Relaxed structures from a DFT study of these cases:
- an O vacancy with added N near the interface of amorphous HfO2 on amorphous SiO2
- an O vacancy near the interface of amorphous HfO2 on amorphous SiO2

They can include metastable forms and reference structures, such as a clean host or a free molecule. Learned potentials proposed many of the starting structures, and made any amorphous part.

A periodic cell (Hf40NO149Si35, net moment 1 μB), relaxed in r2SCAN:
225
Lattice="11 0 0 0 11 0 0 0 24.3671" pbc="T T T"
O 7.028 3.705 0.075
Si 7.985 2.386 0.189
Hf 8.046 7.363 0.161
Hf 3.324 10.774 0.212
O 1.216 3.271 0.563
O 0.815 8.747 0.59
O 7.01 1.271 0.922
Hf 4.341 7.615 0.896
O 9.302 2.81 1.081
Hf 10.604 4.613 1.155
O 6.255 8.021 1.232
O 1.654 0.281 1.263
O 9.041 8.726 1.407
Hf 10.825 10.428 1.403
O 8.727 5.836 1.494
Hf 7.259 10.092 1.479
O 3.994 0.905 1.86
O 3.451 9.291 1.868
O 8.998 0.156 1.981
Hf 2.24 2.112 2.065
O 0.662 5.87 2.283
O 4.161 3.39 2.513
O 3.452 6.718 2.466
Hf 5.656 1.965 2.686
O 0.154 1.372 2.896
O 5.837 10.803 2.925
O 7.376 3.023 2.972
O 0.202 9.147 3.012
Hf 9.236 1.887 3.11
O 9.822 4.126 3.231
Hf 7.911 4.978 3.215
Hf 1.632 7.64 3.206
O 7.543 9.144 3.306
O 1.504 3.453 3.403
Hf 9.336 8.288 3.414
Hf 3.73 10.464 3.492
O 5.989 5.514 3.627
Hf 4.021 5.101 3.665
O 2.545 1.013 3.91
Hf 0.398 4.988 4.331
O 8.354 6.671 4.334
O 8.18 0.598 4.369
O 10.927 7.104 4.401
O 2.76 8.763 4.454
O 5.366 1.698 4.62
O 2.203 5.983 4.58
Hf 6.674 10.109 4.849
Hf 1.127 1.969 4.994
O 10.01 2.317 5.163
O 4.684 10.188 5.217
O 3.896 3.891 5.307
O 9.287 9.097 5.314
O 7.655 4.427 5.439
O 6.152 8.178 5.441
O 4.489 6.296 5.566
O 0.301 0.156 5.707
Hf 6.555 6.228 5.701
O 1.293 3.874 5.816
O 10.192 5.297 6.03
Hf 9.215 0.324 6.078
Hf 4.127 8.375 6.119
Hf 9.849 7.304 6.218
Hf 4.47 2.208 6.329
O 2.446 1.641 6.601
Hf 9.096 3.61 6.568
Hf 2.773 5.161 6.573
O 7.308 10.64 6.698
O 8.064 6.808 7.057
O 0.482 8.037 7.128
O 8.395 1.823 7.151
O 2.784 9.725 7.344
Hf 0.831 10.08 7.267
O 3.17 7.026 7.447
O 4.906 0.567 7.524
O 5.942 2.893 7.573
O 9.804 10.304 7.776
O 3.447 3.693 7.92
O 5.095 8.75 7.881
O 0.013 3.047 7.984
O 1.274 5.506 8.017
O 5.849 5.773 8.045
Hf 6.785 0.978 8.222
Hf 1.848 2.255 8.478
O 8.806 4.249 8.471
O 0.882 0.484 8.718
Hf 1.687 7.405 8.795
Hf 7.806 6.042 8.939
Hf 4.039 10.339 8.933
Hf 5.136 4.006 9.215
Hf 10.836 4.628 9.211
O 9.806 6.496 9.239
Hf 4.915 7.368 9.316
O 3.343 1.274 9.478
O 8.459 1.128 9.65
O 0.44 8.937 9.578
O 6.11 10.45 9.586
O 3.199 8.484 9.655
O 6.947 7.602 9.796
Hf 10.089 10.804 9.751
O 3.806 5.783 9.907
O 5.989 2.203 10.024
O 1.423 3.542 10.233
O 6.883 4.638 10.18
O 1.081 6.258 10.496
Hf 7.986 2.921 10.571
O 9.063 9.256 10.643
O 9.861 3.687 10.862
Hf 10.417 7.67 10.886
O 4.023 3.633 10.989
Hf 7.059 9.353 10.994
O 10.831 0.818 11.235
O 3.899 10.571 11.238
O 5.134 8.316 11.277
Hf 4.218 1.655 11.365
Hf 2.618 5.049 11.417
Hf 0.297 2.583 11.838
O 8.983 6.633 11.903
Si 4.186 9.293 12.183
O 7.366 10.894 12.155
O 2.406 1.879 12.309
O 7.844 2.451 12.431
O 0.364 7.919 12.564
O 5.438 1.551 12.89
Si 7.007 1.19 13.04
O 1.021 4.268 12.993
O 3.472 5.891 12.991
O 7.274 8.22 12.979
O 2.943 8.675 13.007
Si 8.402 7.061 13.326
O 5.223 9.745 13.384
Si 1.886 1.433 13.822
N 0.253 1.919 13.816
O 2.006 10.855 13.965
Si 0.077 7.614 14.113
Si 6.163 8.675 14.14
O 7.681 5.897 14.179
O 9.614 4.217 14.261
O 9.473 7.794 14.307
Si 0.218 4.561 14.418
Si 4.309 6.048 14.359
O 5.344 7.318 14.387
Si 2.325 9.347 14.364
O 7.437 0.919 14.575
O 5.058 4.624 14.605
O 0.462 6.142 14.614
O 2.849 2.189 14.859
O 0.989 8.655 14.936
Si 8.386 4.802 15.155
O 7.034 9.387 15.304
O 3.411 9.316 15.561
O 3.458 6.314 15.734
O 7.215 3.842 15.767
O 0.669 3.881 15.814
Si 7.649 10.859 15.753
Si 5.597 3.935 15.977
O 4.954 2.476 16.293
O 9.191 10.905 16.275
Si 3.401 2.026 16.368
O 9.125 5.495 16.413
O 3.094 0.537 16.883
O 0.305 1.429 16.886
Si 3.352 9.966 17.039
O 6.803 0.297 17.052
Si 0.881 2.951 17.114
O 5.051 4.853 17.219
Si 4.193 6.241 17.187
O 2.488 2.946 17.343
O 5.321 7.38 17.421
Si 9.996 0.66 17.473
O 4.745 9.856 17.771
Si 8.932 5.744 17.987
O 2.337 9.122 17.97
O 7.619 6.582 18.233
Si 6.156 10.403 18.21
O 9.137 1.819 18.251
O 3.089 6.535 18.336
O 0.155 3.487 18.469
O 10.201 6.567 18.53
Si 6.433 7.555 18.586
O 7.012 9.07 18.557
O 10.36 10.581 18.63
O 8.708 4.355 18.772
Si 2.582 7.924 19.045
Si 9.684 3.118 19.068
O 5.969 0.304 19.515
O 1.206 7.637 19.773
Si 10.668 7.244 19.911
O 5.876 7.145 20.054
Si 9.875 10.209 20.135
O 3.629 8.417 20.197
O 9.848 8.6 20.265
O 8.403 10.782 20.456
Si 7.006 0.542 20.708
O 9.675 2.886 20.685
O 7.199 2.128 20.82
O 10.486 6.168 21.116
Si 4.704 7.582 21.083
O 10.889 10.897 21.199
Si 8.363 2.881 21.644
O 3.921 6.302 21.691
O 7.822 4.355 22.019
O 6.318 10.996 22.054
O 5.403 8.512 22.237
O 0.985 1.881 22.598
O 1.03 7.515 22.649
Si 0.418 0.344 22.651
O 5.203 4.25 22.652
Si 10.666 6.579 22.676
O 2.592 4.127 22.768
Si 3.872 5.162 22.86
Si 6.139 9.734 23.013
O 1.723 10.296 22.963
O 8.547 2.066 23.051
Si 6.686 4.652 23.151
O 9.422 7.448 23.159
Si 1.977 2.813 23.501
O 6.764 6.182 23.574
Si 1.589 8.694 23.566
O 10.779 5.328 23.706
O 3.191 8.632 23.844
O 7.512 9.342 23.78
O 10.444 0.051 23.877
O 3.115 1.804 24.075
O 3.925 5.937 24.27
O 5.278 10.251 24.308

A periodic cell (Hf40NO149Si35, charge +1), relaxed in r2SCAN:
225
Lattice="11 0 0 0 11 0 0 0 24.3671" pbc="T T T"
O 6.943 3.701 0.09
Hf 8.007 7.37 0.128
Si 7.917 2.393 0.181
Hf 3.261 10.798 0.183
O 0.724 8.745 0.506
O 1.149 3.273 0.551
O 6.967 1.275 0.947
Hf 4.309 7.659 0.858
O 9.257 2.829 1.034
Hf 10.582 4.649 1.133
O 1.593 0.288 1.245
O 6.229 8.046 1.227
Hf 10.778 10.398 1.32
O 9.012 8.733 1.388
O 8.707 5.847 1.454
Hf 7.238 10.1 1.474
O 3.959 0.919 1.825
O 3.362 9.291 1.864
O 8.998 0.177 1.962
Hf 2.205 2.128 2.033
O 0.655 5.909 2.263
O 4.18 3.413 2.48
O 3.465 6.749 2.453
Hf 5.649 1.985 2.641
O 0.174 1.488 2.908
O 5.803 10.809 2.903
O 7.37 3.047 2.957
O 0.205 9.161 2.963
Hf 9.24 1.923 3.071
O 9.825 4.158 3.203
Hf 7.903 5.003 3.172
Hf 1.652 7.677 3.179
O 7.555 9.198 3.313
O 1.559 3.518 3.384
Hf 9.342 8.319 3.401
Hf 3.712 10.487 3.465
Hf 4.033 5.122 3.623
O 5.996 5.548 3.598
O 2.555 1.05 3.89
Hf 0.412 5.027 4.303
O 8.36 6.697 4.299
O 8.193 0.644 4.353
O 10.947 7.139 4.391
O 2.752 8.796 4.462
O 5.418 1.704 4.598
O 2.222 6.016 4.568
Hf 6.664 10.179 4.831
Hf 1.137 2.034 4.95
O 10.015 2.378 5.158
O 4.669 10.238 5.202
O 3.931 3.917 5.286
O 9.329 9.127 5.303
O 7.645 4.461 5.422
O 6.166 8.236 5.418
O 4.515 6.332 5.537
O 0.313 0.218 5.64
Hf 6.586 6.284 5.67
O 1.317 3.908 5.808
O 10.21 5.326 6.006
Hf 9.233 0.378 6.052
Hf 4.147 8.414 6.083
Hf 9.897 7.351 6.203
Hf 4.523 2.234 6.281
Hf 9.083 3.67 6.527
Hf 2.818 5.205 6.533
O 2.488 1.655 6.572
O 7.34 10.686 6.682
O 8.113 6.848 7.034
O 0.526 8.12 7.104
O 8.45 1.864 7.168
Hf 0.886 10.164 7.183
O 2.816 9.735 7.348
O 4.94 0.622 7.529
O 6.004 2.924 7.532
O 3.26 7.056 7.455
O 5.146 8.839 7.832
O 9.871 10.352 7.752
O 3.499 3.739 7.907
O 1.318 5.583 7.964
O 5.937 5.816 8.007
O 0.125 3.075 8.063
Hf 6.836 1.004 8.217
Hf 1.943 2.285 8.423
O 8.908 4.308 8.453
O 0.968 0.503 8.683
Hf 1.734 7.502 8.733
Hf 7.883 6.087 8.923
Hf 4.073 10.395 8.927
Hf 5.244 4.028 9.155
Hf 10.928 4.699 9.191
O 9.892 6.568 9.196
Hf 5.009 7.46 9.237
O 3.396 1.335 9.499
O 3.261 8.522 9.64
O 0.486 8.988 9.614
O 6.151 10.483 9.58
O 8.528 1.138 9.653
Hf 10.174 10.805 9.715
O 3.978 5.824 9.844
O 7.01 7.666 9.752
O 6.075 2.233 10
O 6.971 4.658 10.141
O 1.525 3.66 10.323
O 1.185 6.31 10.418
Hf 8.063 2.933 10.56
O 9.132 9.29 10.665
O 9.945 3.74 10.875
Hf 10.466 7.683 10.866
O 4.128 3.677 10.957
Hf 7.112 9.39 10.984
O 10.918 0.872 11.196
O 3.96 10.633 11.232
Hf 2.815 5.179 11.256
O 5.167 8.361 11.256
Hf 4.283 1.706 11.374
Hf 0.37 2.608 11.76
O 8.963 6.612 11.778
Si 4.218 9.34 12.168
O 7.411 10.902 12.178
O 2.477 1.906 12.377
O 7.936 2.45 12.421
O 0.441 7.643 12.557
O 5.514 1.603 12.883
O 7.292 8.193 12.921
O 3.396 5.905 13.023
O 2.91 8.812 12.96
Si 7.075 1.212 13.052
Si 8.383 6.986 13.219
O 5.25 9.751 13.384
O 0.874 3.718 13.62
Si 1.885 1.409 13.838
N 0.362 2.24 13.829
O 1.551 10.845 13.853
O 7.626 5.814 14.033
Si 0.089 7.423 14.102
Si 6.199 8.66 14.097
O 9.484 7.635 14.223
O 5.346 7.32 14.341
Si 2.162 9.415 14.286
Si 4.264 6.087 14.389
O 7.473 0.933 14.594
O 9.455 4.125 14.643
O 4.941 4.627 14.655
O 0.438 5.953 14.672
Si 0.021 4.417 14.875
O 0.98 8.504 14.891
O 2.885 1.841 14.988
O 7.113 9.356 15.232
Si 8.194 4.922 15.269
O 3.232 9.602 15.473
Si 7.705 10.822 15.727
O 3.5 6.444 15.797
O 7.077 3.95 15.901
Si 5.466 3.918 16.028
O 9.259 10.873 16.213
O 4.988 2.398 16.275
O 0.444 3.906 16.321
O 8.765 5.875 16.444
Si 3.47 1.912 16.489
O 0.398 1.293 16.956
Si 3.395 9.941 17.038
O 6.87 0.168 17.059
O 3.319 0.521 17.253
O 4.791 4.703 17.279
Si 4.224 6.221 17.251
Si 0.938 2.788 17.381
O 2.543 2.9 17.368
Si 10.034 0.548 17.476
O 5.594 7.062 17.458
O 4.867 9.53 17.49
Si 8.965 5.758 18.042
O 2.369 9.137 17.977
Si 6.18 10.187 18.123
O 9.186 1.699 18.267
O 3.187 6.633 18.412
O 8.982 4.227 18.494
O 10.29 6.565 18.469
O 7.089 8.908 18.535
O 10.317 10.425 18.604
Si 6.524 7.399 18.739
O 0.334 3.113 18.843
O 7.745 6.396 18.835
Si 9.737 2.971 19.123
Si 2.591 7.987 19.1
O 5.866 0.064 19.431
O 1.2 7.671 19.778
Si 10.675 7.226 19.892
O 5.773 7.179 20.145
Si 9.803 10.142 20.12
O 3.577 8.515 20.29
O 9.809 8.539 20.294
O 8.318 10.708 20.408
Si 6.886 0.418 20.624
O 7.039 2.014 20.739
O 9.492 2.845 20.715
O 10.483 6.127 21.076
Si 4.607 7.606 21.161
O 10.799 10.904 21.153
Si 8.149 2.801 21.612
O 3.789 6.319 21.698
O 7.621 4.28 21.973
O 6.2 10.906 21.986
O 5.328 8.44 22.371
Si 0.345 0.359 22.596
O 0.906 1.897 22.559
Si 10.632 6.575 22.631
O 0.983 7.53 22.587
O 5.073 4.264 22.701
O 2.479 4.154 22.763
Si 3.751 5.188 22.874
O 1.655 10.32 22.91
O 8.365 2.012 23.027
Si 6.077 9.717 23.035
O 9.366 7.423 23.107
Si 6.571 4.639 23.164
Si 1.889 2.823 23.476
Si 1.53 8.716 23.501
O 6.713 6.165 23.588
O 10.762 5.346 23.684
O 10.374 0.069 23.826
O 3.122 8.678 23.825
O 7.477 9.366 23.774
O 3.035 1.821 24.052
O 3.819 5.982 24.273
O 5.227 10.261 24.326

A periodic cell (Hf40NO149Si35, charge +1), relaxed in r2SCAN:
225
Lattice="11 0 0 0 11 0 0 0 24.3671" pbc="T T T"
O 6.941 3.679 0.134
Hf 7.993 7.348 0.142
Si 7.901 2.36 0.206
Hf 3.255 10.782 0.183
O 0.685 8.742 0.515
O 1.133 3.247 0.563
Hf 4.289 7.643 0.852
O 6.946 1.246 0.968
O 9.249 2.791 1.045
Hf 10.565 4.628 1.135
O 1.591 0.264 1.242
O 6.208 8.038 1.233
O 8.981 8.697 1.412
Hf 10.769 10.4 1.361
O 8.698 5.812 1.454
Hf 7.218 10.069 1.49
O 3.949 0.897 1.831
O 3.36 9.271 1.865
O 8.968 0.145 1.984
Hf 2.189 2.095 2.041
O 0.638 5.877 2.272
O 3.452 6.73 2.45
O 4.162 3.391 2.489
Hf 5.631 1.957 2.659
O 0.146 1.405 2.898
O 5.785 10.783 2.917
O 7.355 3.018 2.97
O 0.191 9.13 2.981
Hf 9.225 1.889 3.09
O 9.812 4.127 3.209
Hf 7.896 4.968 3.179
Hf 1.64 7.644 3.199
O 7.541 9.18 3.342
O 1.512 3.462 3.386
Hf 9.327 8.299 3.428
Hf 3.698 10.452 3.476
Hf 4.034 5.107 3.616
O 5.991 5.539 3.593
O 2.531 1.011 3.885
Hf 0.402 4.988 4.315
O 8.346 6.673 4.305
O 8.185 0.615 4.38
O 10.936 7.105 4.415
O 2.75 8.759 4.472
O 5.415 1.675 4.62
O 2.217 5.981 4.558
Hf 6.644 10.171 4.849
Hf 1.133 1.992 4.971
O 10.012 2.341 5.155
O 4.649 10.215 5.219
O 3.955 3.905 5.281
O 9.331 9.095 5.34
O 7.634 4.436 5.421
O 6.159 8.224 5.443
O 4.507 6.326 5.542
O 0.315 0.184 5.704
Hf 6.582 6.269 5.661
O 1.34 3.88 5.795
O 10.199 5.285 6.026
Hf 9.232 0.328 6.075
Hf 4.148 8.399 6.116
Hf 9.894 7.311 6.235
Hf 4.53 2.232 6.308
Hf 9.071 3.623 6.533
Hf 2.832 5.187 6.523
O 2.507 1.635 6.557
O 7.333 10.651 6.701
O 8.086 6.817 7.041
O 0.522 8.094 7.126
O 8.438 1.826 7.17
Hf 0.862 10.128 7.261
O 2.803 9.727 7.38
O 4.95 0.597 7.536
O 3.269 7.026 7.486
O 5.996 2.91 7.585
O 9.846 10.348 7.818
O 0.072 3.045 7.944
O 3.497 3.725 7.897
O 1.298 5.573 7.9
O 5.132 8.803 7.876
O 5.904 5.791 8.053
Hf 6.839 0.977 8.225
Hf 1.92 2.261 8.407
O 8.865 4.278 8.46
O 0.94 0.503 8.745
Hf 1.738 7.458 8.75
Hf 7.847 6.066 8.936
Hf 4.09 10.374 8.938
Hf 10.916 4.675 9.084
O 9.879 6.559 9.139
Hf 5.189 4.035 9.2
Hf 4.96 7.419 9.301
O 3.39 1.323 9.49
O 0.481 8.961 9.623
O 6.203 10.453 9.571
O 8.525 1.144 9.676
O 3.238 8.513 9.671
O 6.973 7.63 9.797
Hf 10.165 10.815 9.786
O 3.935 5.793 9.909
O 6.051 2.223 10.053
O 1.494 3.554 10.119
O 6.942 4.643 10.17
O 1.163 6.226 10.376
Hf 8.048 2.934 10.56
O 9.132 9.272 10.709
O 9.949 3.764 10.849
Hf 10.454 7.63 10.832
O 4.057 3.669 11.025
Hf 7.098 9.357 10.998
O 4.093 10.641 11.208
O 10.884 0.907 11.282
O 5.128 8.349 11.324
Hf 4.324 1.699 11.367
Hf 2.767 5.173 11.428
Hf 0.424 2.702 11.628
O 8.927 6.574 11.714
Si 4.202 9.381 12.218
O 7.358 10.859 12.227
O 2.504 1.717 12.381
O 7.945 2.422 12.415
O 0.499 7.486 12.49
O 1.587 4.05 12.809
O 5.512 1.608 12.928
O 2.758 9.153 12.926
O 3.575 6.102 13.016
O 7.29 8.128 12.954
Si 7.07 1.204 13.068
Si 8.386 6.907 13.18
O 5.214 9.674 13.485
N 0.899 3.133 13.754
Si 1.976 1.602 13.895
O 7.699 5.681 13.979
Si 0.133 7.313 14.034
O 1.31 0.131 14.084
O 9.527 7.518 14.159
Si 6.261 8.652 14.163
Si 1.981 9.631 14.287
Si 4.337 6.128 14.446
O 7.521 0.971 14.608
O 9.505 3.936 14.633
O 0.473 5.8 14.569
O 5.483 7.303 14.575
O 4.946 4.63 14.7
O 0.904 8.527 14.778
Si 0.067 4.271 14.889
O 2.975 1.912 15.074
Si 8.267 4.814 15.231
O 7.238 9.398 15.217
O 3.066 9.757 15.46
Si 7.831 10.855 15.719
O 3.451 6.431 15.798
O 7.11 3.935 15.922
Si 5.501 3.948 16.078
O 9.406 10.949 16.148
O 5.027 2.437 16.416
O 0.447 3.906 16.393
O 8.935 5.753 16.366
Si 3.504 1.957 16.607
O 0.477 1.337 17.023
Si 3.427 10.007 17.001
O 7.109 0.184 17.119
O 4.991 9.746 17.164
O 4.863 4.796 17.308
Si 4.083 6.218 17.293
O 3.268 0.568 17.355
Si 10.085 0.597 17.483
Si 0.978 2.832 17.486
O 2.581 2.978 17.458
O 5.257 7.261 17.653
Si 8.941 5.77 17.984
O 2.549 9.081 17.967
Si 6.218 10.242 18.059
O 9.232 1.771 18.232
O 2.943 6.48 18.41
O 7.564 6.362 18.5
O 10.177 6.67 18.479
O 8.989 4.294 18.595
O 6.998 8.916 18.572
O 10.305 10.461 18.613
Si 6.418 7.417 18.758
O 0.344 3.159 18.932
Si 2.571 7.922 19.097
Si 9.736 3.008 19.165
O 5.815 0.111 19.356
O 1.129 7.817 19.75
Si 10.624 7.296 19.898
Si 9.754 10.183 20.122
O 5.89 7.113 20.253
O 3.627 8.372 20.253
O 9.728 8.582 20.318
O 8.268 10.766 20.343
Si 6.815 0.419 20.586
O 9.436 2.805 20.736
O 6.954 2.01 20.777
O 10.479 6.163 21.057
Si 4.643 7.517 21.191
O 10.732 10.926 21.179
Si 8.094 2.772 21.636
O 3.808 6.233 21.697
O 6.144 10.81 21.915
O 7.591 4.257 22.008
O 5.288 8.377 22.425
Si 0.304 0.351 22.622
O 0.872 1.885 22.573
Si 10.62 6.56 22.633
O 0.967 7.519 22.599
O 2.454 4.123 22.767
O 5.054 4.202 22.77
Si 3.735 5.137 22.901
O 1.614 10.306 22.906
O 8.316 1.973 23.044
Si 6.059 9.677 23.031
O 9.343 7.389 23.113
Si 6.551 4.608 23.211
Si 1.865 2.797 23.488
Si 1.495 8.713 23.515
O 6.678 6.138 23.625
O 10.754 5.321 23.675
O 3.089 8.675 23.835
O 7.462 9.343 23.769
O 10.348 0.067 23.863
O 3.019 1.797 24.047
O 3.778 5.963 24.279
O 5.218 10.255 24.31

A periodic cell (Hf40NO149Si35, charge +1), relaxed in r2SCAN:
225
Lattice="11 0 0 0 11 0 0 0 24.3671" pbc="T T T"
Hf 7.996 7.332 0.145
Si 7.899 2.333 0.23
O 6.954 3.663 0.163
Hf 3.266 10.783 0.183
O 0.703 8.738 0.546
O 1.158 3.234 0.573
Hf 4.284 7.635 0.849
O 6.934 1.225 0.981
O 9.254 2.761 1.058
Hf 10.563 4.606 1.138
O 1.598 0.261 1.241
O 6.205 8.025 1.228
O 8.697 5.778 1.44
O 8.97 8.669 1.427
Hf 10.774 10.41 1.396
Hf 7.206 10.053 1.493
O 3.933 0.895 1.849
O 3.377 9.269 1.865
O 8.95 0.122 1.999
Hf 2.166 2.078 2.08
O 0.62 5.859 2.282
O 3.433 6.714 2.433
O 4.135 3.383 2.498
Hf 5.613 1.952 2.677
O 0.123 1.34 2.89
O 5.775 10.776 2.926
O 7.347 2.997 2.981
O 0.181 9.123 3
Hf 9.216 1.867 3.109
O 9.798 4.105 3.215
Hf 7.891 4.952 3.171
Hf 1.628 7.63 3.199
O 1.462 3.423 3.416
Hf 9.312 8.295 3.444
O 7.525 9.169 3.35
Hf 3.687 10.444 3.487
Hf 4.019 5.102 3.618
O 5.982 5.512 3.601
O 2.511 0.997 3.931
Hf 0.377 4.972 4.323
O 8.329 6.66 4.276
O 8.18 0.599 4.402
O 10.926 7.101 4.431
O 2.194 5.971 4.545
O 2.76 8.736 4.463
O 5.374 1.673 4.628
Hf 6.634 10.161 4.855
Hf 1.133 1.977 5.05
O 10.012 2.33 5.169
O 4.638 10.211 5.231
O 3.909 3.897 5.27
O 7.644 4.429 5.44
O 6.142 8.212 5.448
O 9.315 9.092 5.366
O 4.484 6.322 5.525
Hf 6.565 6.25 5.653
O 0.307 0.18 5.815
O 1.312 3.89 5.812
O 10.175 5.286 6.038
Hf 9.227 0.295 6.102
Hf 4.144 8.396 6.116
Hf 4.471 2.232 6.317
Hf 9.921 7.317 6.253
Hf 9.086 3.609 6.547
Hf 2.799 5.2 6.52
O 2.458 1.657 6.648
O 7.327 10.615 6.712
O 8.085 6.831 7.011
O 8.392 1.825 7.137
O 0.505 8.16 7.147
O 2.767 9.745 7.436
Hf 0.825 10.18 7.434
O 4.943 0.583 7.518
O 3.271 7.043 7.482
O 5.955 2.915 7.553
O 3.478 3.756 7.872
O 1.252 5.643 7.866
O 5.12 8.814 7.891
O 9.807 10.441 7.927
O 0.031 3.075 7.961
O 5.884 5.823 7.999
Hf 6.817 0.969 8.19
O 8.765 4.217 8.528
Hf 1.898 2.319 8.557
Hf 1.748 7.49 8.741
O 0.904 0.572 8.946
Hf 7.832 6.116 8.891
Hf 4.085 10.386 8.943
Hf 5.145 4.07 9.141
Hf 10.954 4.686 9.133
O 9.846 6.564 9.13
Hf 4.934 7.42 9.309
O 3.444 1.349 9.495
O 8.535 1.236 9.638
O 0.502 9.011 9.603
O 6.221 10.483 9.583
O 3.251 8.532 9.698
O 6.975 7.663 9.772
O 3.861 5.806 9.868
Hf 10.13 10.963 9.9
O 6.111 2.285 9.99
O 1.573 3.749 9.996
O 6.857 4.76 10.164
Hf 8.028 3.097 10.305
O 1.131 6.303 10.371
O 9.14 9.311 10.687
Hf 10.465 7.677 10.801
O 4.098 3.666 10.947
O 9.884 3.848 10.858
Hf 7.104 9.356 10.982
O 4.127 10.658 11.205
Hf 2.657 5.033 11.309
O 5.148 8.345 11.335
Hf 4.426 1.718 11.363
O 10.666 1.08 11.535
O 8.975 6.605 11.74
O 7.506 10.899 12.147
Si 4.23 9.399 12.21
O 8.207 2.451 12.335
Hf 10.295 2.713 12.421
O 1.06 3.837 12.536
O 0.473 7.605 12.487
O 2.88 1.808 12.574
O 5.743 1.738 12.855
Si 7.245 1.23 12.986
O 3.44 5.899 13.017
O 7.33 8.136 12.966
O 2.816 9.145 12.957
Si 8.438 6.934 13.201
O 5.285 9.734 13.44
N 0.989 3.128 13.831
Si 2.068 1.663 13.91
O 1.361 0.182 13.991
O 7.761 5.678 13.983
Si 0.176 7.375 14.033
Si 6.258 8.652 14.137
O 9.564 7.51 14.22
Si 2.013 9.694 14.276
Si 4.3 6.064 14.377
O 5.407 7.307 14.44
O 7.744 0.973 14.515
O 9.643 3.94 14.468
O 0.571 5.852 14.55
O 5.012 4.611 14.66
O 0.939 8.587 14.785
Si 0.226 4.325 14.907
Si 8.344 4.752 15.174
O 7.244 9.409 15.193
O 2.857 1.917 15.255
O 3.062 9.87 15.475
Si 7.892 10.855 15.677
O 7.18 3.843 15.818
O 3.463 6.366 15.762
Si 5.56 3.926 16.032
O 9.449 10.928 16.177
O 9.083 5.565 16.349
O 5.027 2.447 16.431
O 0.487 3.934 16.422
Si 3.507 1.977 16.722
O 7.111 0.243 17.03
Si 3.445 10.042 17.022
O 0.491 1.372 17.068
O 5.016 9.786 17.113
Si 4.129 6.207 17.246
O 4.988 4.825 17.26
O 3.306 0.583 17.482
Si 10.11 0.603 17.514
Si 0.995 2.862 17.542
O 2.6 3.005 17.594
O 5.248 7.314 17.592
O 2.592 9.051 17.948
Si 8.959 5.719 17.967
Si 6.252 10.284 17.992
O 9.229 1.77 18.245
O 7.567 6.404 18.284
O 2.989 6.439 18.372
O 10.188 6.611 18.485
O 7.041 8.95 18.476
O 10.346 10.472 18.639
O 8.904 4.287 18.679
Si 6.446 7.455 18.663
O 0.305 3.214 18.953
Si 2.612 7.878 19.066
Si 9.707 3.006 19.199
O 5.864 0.128 19.307
O 1.166 7.759 19.711
Si 10.657 7.259 19.892
Si 9.781 10.161 20.137
O 5.96 7.136 20.173
O 3.665 8.322 20.225
O 9.77 8.556 20.297
O 8.286 10.73 20.338
Si 6.835 0.393 20.571
O 6.968 1.982 20.785
O 9.441 2.769 20.769
O 10.508 6.143 21.064
Si 4.708 7.479 21.146
O 10.735 10.904 21.21
O 3.901 6.173 21.643
Si 8.094 2.741 21.663
O 6.144 10.764 21.876
O 7.595 4.227 22.03
O 5.321 8.338 22.395
O 0.866 1.88 22.592
Si 10.631 6.548 22.642
O 0.966 7.523 22.61
Si 0.305 0.344 22.652
O 2.466 4.11 22.757
O 5.063 4.158 22.807
Si 3.757 5.116 22.883
O 1.615 10.302 22.928
Si 6.069 9.649 23.014
O 8.304 1.938 23.067
O 9.342 7.366 23.109
Si 6.558 4.582 23.237
Si 1.884 2.784 23.491
Si 1.5 8.709 23.537
O 6.681 6.116 23.633
O 10.768 5.309 23.683
O 3.098 8.672 23.831
O 7.468 9.326 23.764
O 10.347 0.056 23.89
O 3.043 1.772 24.01
O 3.774 5.974 24.24
O 5.223 10.24 24.284
